Computed values

When a Ga atom (neighbours O at 1.84, 1.84 and 1.94 Å; H at 1.54 Å; nearest metal Ga at 2.92 Å; 1.54 Å from the defect) at an O vacancy with one H 3.0 Å away (charge -1; as H on metal; the missing O was bonded to 3 Ga; the metals nearest to the vacant site are Ga at 1.5 Å, Ga at 1.8 Å, Ga at 2.3 Å, Ga at 3.2 Å and Ga at 3.5 Å) in a-Ga2O3 is calculated with HSE06 on r2SCAN geometries (remark: such values missed their lab check; a learned potential made the glass; metals trap two of the electrons), the ⁷¹Ga quadrupole coupling C_Q (eQV_zz/h) is -25.3 MHz and the asymmetry parameter of the nuclear quadrupole interaction is 0.71.